Compound & Symmetry & System & Functional & Remark & Result \\
\hline
FeIn5 & I4/mcm & - & PBEsol+DMFT & - & largest screened d-shell local moment in the paramagnetic phase 1.844 Bohr magnetons; maximum equal-time d-shell moment 2.337 Bohr magnetons; quasiparticle mass enhancement 3.332 \\
intermetallic CoPd2 & Pnma, #62 & - & PBEsol+DMFT & - & largest screened d-shell local moment in the paramagnetic phase 1.855 Bohr magnetons; maximum equal-time d-shell moment 1.981 Bohr magnetons \\
intermetallic Fe4PtPd2Ni3 & P4mm, #99 & - & PBEsol+DMFT & - & largest screened d-shell local moment in the paramagnetic phase 2.595 Bohr magnetons; maximum equal-time d-shell moment 2.813 Bohr magnetons \\
intermetallic LaCo & P63/mmc, #194 & -0.5% biaxial strain in the (0001) plane & PBEsol+DMFT & - & largest screened d-shell local moment in the paramagnetic phase 0.430 Bohr magnetons; maximum equal-time d-shell moment 1.468 Bohr magnetons; quasiparticle mass enhancement 1.758 \\
intermetallic Fe5SnAl4 & P4/mmm, #123 & - & PBEsol+DMFT & - & largest screened d-shell local moment in the paramagnetic phase 0.633 Bohr magnetons; maximum equal-time d-shell moment 1.754 Bohr magnetons; quasiparticle mass enhancement 1.709 \\
intermetallic VRe2 & Fd-3m, #227 & on the lattice of VMn2 & PBEsol+DMFT & - & largest screened d-shell local moment in the paramagnetic phase 0.302 Bohr magnetons; maximum equal-time d-shell moment 1.840 Bohr magnetons; quasiparticle mass enhancement 1.193 \\
intermetallic NbW2Pt2Al4 & C222, #21 & at 8 GPa & PBEsol+DMFT & - & largest screened d-shell local moment in the paramagnetic phase 0.173 Bohr magnetons; maximum equal-time d-shell moment 1.748 Bohr magnetons; quasiparticle mass enhancement 1.032 \\
cobalt palladium silicide CoPd7Si2 & I4/mmm, #139 & - & PBEsol+DMFT & - & largest screened d-shell local moment in the paramagnetic phase 1.915 Bohr magnetons; maximum equal-time d-shell moment 1.992 Bohr magnetons \\
intermetallic MnNi5Ga6 & Immm, #71 & - & PBEsol+DMFT & not the ground state & largest screened d-shell local moment in the paramagnetic phase 1.713 Bohr magnetons; maximum equal-time d-shell moment 2.463 Bohr magnetons; quasiparticle mass enhancement 2.405 \\
lanthanum rhodium hydride LaRhH6 & R-3m, #166 & - & PBEsol+DMFT & - & largest screened d-shell local moment in the paramagnetic phase 0.026 Bohr magnetons; maximum equal-time d-shell moment 1.094 Bohr magnetons \\
manganese iron sulfide MnFe3S4 & P-42m, #111 & on the lattice of MnFe3Se4 & PBEsol+DMFT & - & largest screened d-shell local moment in the paramagnetic phase 1.920 Bohr magnetons; maximum equal-time d-shell moment 2.472 Bohr magnetons; quasiparticle mass enhancement 3.243 \\
FeRuIr4 & P2/m & - & PBEsol+DMFT & - & largest screened d-shell local moment in the paramagnetic phase 1.154 Bohr magnetons; maximum equal-time d-shell moment 2.149 Bohr magnetons; quasiparticle mass enhancement 1.577 \\